intermetallic MgIn3Sn2, thin film exposing the (010) face, roughly 14 angstroms thick, using the ordered phase's crystallographic axes, outermost tin atoms replaced by antimony; TM; electron work function: 3.95 eV
trigonal intermetallic Ta3W4Mo2(10-10) slab (P-3m1, no. 164), 7.8 Å thick film; SCAN+rVV10; electron work function: 4.17 eV
monoclinic intermetallic TiAl6(100) slab (C2/m, no. 12), 9.5 Å thick film; HSEsol; electron work function: 3.97 eV
hexagonal intermetallic Mg2CoSn(0001) slab (P63/mmc, no. 194), 8.6 Å thick film; N12; electron work function: 2.79 eV
Pd4Ni, (001) film, about 9 Å thick ({100} on the underlying cubic axes); PBEsol+SOC; electron work function: 5.20 eV
orthorhombic lanthanum bismuth antimonide LaBi2Sb2(001) slab (Cmcm, no. 63), 9.5 Å thick film; HLE17; electron work function: 4.59 eV
ScPd5Zn4 (P4/mmm), (110) surface, 4.5 Å film; r2SCAN; electron work function: 4.24 eV
orthorhombic intermetallic CaAg2Sn(001) slab (Pmmn, no. 59), 10.6 Å thick film; HSE06; electron work function: 3.25 eV
tetragonal Rb(001) slab (I4/mmm, no. 139), 5.3 Å thick film; PBEsol; electron work function: 1.99 eV; vs lab value: Rb (phase not stated): work function 2.16 eV (polycrystal, averaged literature data)
monoclinic intermetallic Mg8In3(001) slab (C2/m, no. 12), 11.1 Å thick film; r2SCAN; electron work function: 3.43 eV
intermetallic Ti4PtZn, thin film exposing the (101) face, t ≈ 9 Å, outermost Ti atoms replaced with Hf; r2SCAN; electron work function: 3.18 eV
intermetallic TiNiCuAl, thin film exposing the (110) face, t ≈ 8 Å, outermost Al atoms replaced with Pt; r2SCAN; electron work function: 4.73 eV